Crystal; Symmetry; Method; Result
orthorhombic Rb2WO4 (rubidium tungstate); Cmcm, orthorhombic; DFT (r2SCAN); "ε∞ 2.44; minimum optical phonon frequency at q = 0 -31 1/cm; highest zone-centre phonon wavenumber with the longitudinal-optical (LO) correction 943 1/cm"
InAlN2; Pmc21; DFT (r2SCAN); "ε∞ 5.50; minimum optical phonon frequency at q = 0 99 1/cm; highest zone-centre phonon wavenumber with the longitudinal-optical (LO) correction 803 1/cm; average polar-mode frequency ⟨ω⟩ 440 1/cm"
rhombohedral AcAgO2; R-3m, rhombohedral; DFT (r2SCAN); ε∞ 4.23
Tl2TeBr6; P4/mnc; DFT (r2SCAN); ε∞ 5.15